Simulation summary

With PBE, we obtain for SnHfSr2O6 (#83) a calculated band gap of 3.24 eV.

Calculations on HfTlAlAs2 (P-4m2) with PET-OMat-S (machine-learned potential) (remark: without LO-TO splitting) yield an ω_max(Γ) of 272 1/cm.